Q: What does rMS-RPBEl give for Ba4Mg3Cd (P4/mmm)?
A: The electronic DOS in a window of about ±0.2 eV centered on the Fermi energy is 0.830 states/eV per atom.

Q: What does r2SCAN+D3(BJ) give for SnBr2I2 (C2/c)?
A: The lattice parameter a is 13.38 Å, the cell parameter along the b axis is 6.009 Å, the unit-cell parameter c is 11.48 Å, the calculated density is 4.271 g/cm³, the avg. NN distance rNN is 2.553 Å and the lattice angle β of the conventional cell is 116.2 °.
When SnBr2I2 (phase not stated) is measured, the density is 3.631 g/cm³ (288 K).

Task: estimate the rev-vdW-DF2 result for Zr2S3Se (C2/m).
Answer: reciprocal of the direction-averaged inverse hole effective mass 0.318 m_0

Q: What does PBEsol+D3(BJ) give for C7H9N (C2/c) (at 1.5 GPa)?
A: The calculated minimum vertical band gap is 3.729 eV.

Task: estimate the DFT-LDA result for HfScIr2 (Pm-3m) (remark: doubtful: it includes the strain energy of another functional's geometry).
Answer: enthalpy of formation -0.99 eV atom⁻¹

Q: What does HSE06 hybrid DFT give for SbAl4N2As3 (I-4m2) (remark: doubtful)?
A: The electronic DOS in a window of about ±0.2 eV centered on the Fermi energy is 0.248 states/eV per atom.

Task: estimate the GW (G0W0@r2SCAN) result for PbZn3Se3Te (Imm2) (at the lattice parameters of CdZn3Se3Te).
Answer: calculated Eg 0.93 eV

Task: estimate the PET-OMat-S (machine-learned potential) result for MnCo5Ga2 (I4/mmm) (biaxial ε∥ = +1%, (110) plane).
Answer: energy relative to the unstrained structure 1.270 meV per atom and average in-plane stress (σxx + σyy)/2 (tensile > 0) 1.746 GPa